Simulation summary

When zinc in place of an ruthenium atom in amorphous Ru50Ti50 (arithmetic mean over sites) is calculated with RPBE on r²SCAN geometries (remark: the same calculation in r2SCAN missed its lab check; a learned potential made the glass; sites were chosen for an easy hop of the host's atom), the relative activation energy for vacancy hopping vs Ru (barrier difference less binding) is -0.18 eV.
When tantalum in place of an ruthenium atom in amorphous Ru50Ti50 (arithmetic mean over sites) is calculated with RPBE on r²SCAN geometries (remark: the same calculation in r2SCAN missed its lab check; a learned potential made the glass; only 2 sites gave a value; sites were chosen for an easy hop of the host's atom), the relative activation energy for vacancy hopping vs Ru (barrier difference less binding) is 0.28 eV.
We ran DFT-r2SCAN on gallium in place of an ruthenium atom in amorphous Ru50Zr50 (arithmetic mean over sites) (remark: this method missed its lab check; a learned potential made the glass; some hops differ from the host atom's; sites were chosen for an easy hop of the host's atom) and found that its relative activation energy for vacancy hopping vs Ru (barrier difference less binding) is 0.29 eV.
When boron in place of an ruthenium atom in amorphous Ru72B28 (arithmetic mean over sites) is calculated with RPBE on r²SCAN geometries (remark: the same calculation in r2SCAN missed its lab check; a learned potential made the glass; some hops differ from the host atom's; only 2 sites gave a value; sites were chosen for an easy hop of the host's atom), the relative activation energy for vacancy hopping vs Ru (barrier difference less binding) is 0.61 eV.